formula & space group & functional & result \\
\hline
B$_7$Na$_3$O$_{12}$ & No. 2 & r2SCAN meta-GGA & Bader partial charge averaged over Na sites 0.90 e; Bader partial charge averaged over B sites 2.43 e; Bader partial charge averaged over O sites -1.64 e \\
Pd$_3$Bi intermetallic & No. 194 & r2SCAN meta-GGA & Bader partial charge averaged over Pd sites -0.21 e; Bader partial charge averaged over Bi sites 0.63 e \\
VFe4Pd5 & P4/mmm & r2SCAN meta-GGA & Bader partial charge averaged over V sites 0.98 e; Bader partial charge averaged over Fe sites 0.56 e; Bader partial charge averaged over Pd sites -0.64 e \\
Rb4HCl3 & Cmmm & r2SCAN+rVV10 & Bader partial charge averaged over Rb sites 0.83 e; Bader partial charge averaged over H sites -0.78 e; Bader partial charge averaged over Cl sites -0.85 e \\
F$_7$IRb$_2$ & No. 15 & r2SCAN meta-GGA & Bader partial charge averaged over Rb sites 0.93 e; Bader partial charge averaged over I sites 3.10 e; Bader partial charge averaged over F sites -0.71 e \\
BaAg$_3$Ga intermetallic & No. 74 & r2SCAN meta-GGA & Bader partial charge averaged over Ba sites 1.32 e; Bader partial charge averaged over Ag sites -0.44 e; Bader partial charge averaged over Ga sites -0.01 e \\
LaScMg4 & F-43m & r2SCAN meta-GGA & Bader partial charge averaged over La sites 0.80 e; Bader partial charge averaged over Sc sites 0.96 e \\
B$_3$Ge & No. 74 & r2SCAN meta-GGA & Bader partial charge averaged over Ge sites 0.18 e; Bader partial charge averaged over B sites -0.06 e \\
Tc3Ru & P63/mmc & r2SCAN meta-GGA & Bader partial charge averaged over Tc sites 0.12 e; Bader partial charge averaged over Ru sites -0.36 e \\
barium lanthanum boride BaLaB$_{12}$ & No. 123 & r2SCAN meta-GGA & Bader partial charge averaged over Ba sites 1.38 e; Bader partial charge averaged over La sites 1.81 e; Bader partial charge averaged over B sites -0.27 e \\
CaLa$_2$Mg$_5$ intermetallic & No. 139 & r2SCAN meta-GGA & Bader partial charge averaged over Ca sites 1.16 e; Bader partial charge averaged over La sites 0.61 e; Bader partial charge averaged over Mg sites -0.48 e \\
Pd$_5$Bi$_3$ intermetallic & No. 63 & r2SCAN meta-GGA & Bader partial charge averaged over Pd sites -0.30 e; Bader partial charge averaged over Bi sites 0.51 e \\